Computed values

Calculations on the reaction Hf(NMe2)4 → HfC8H24N4(H)* (in which the surface's O-H bond parts, with what it took from the surface in brackets; Hf(NMe2)4 = tetrakis(dimethylamido)hafnium) at a full inhibitor layer of 1-octanethiol (bound by OctSH + OH* → C8H17S* + H2O; 4.2 per nm²), less one molecule per cell, on OH-terminated amorphous HfO₂ (6.7 OH nm⁻²) (1.19 nm² cell) with optB88-vdW//r2SCAN+rVV10 (remark: not checked against measurements; one patch of a glass that a learned potential made) yield a reaction energy (from the separated reactants to the adsorbed products) of -1.88 eV.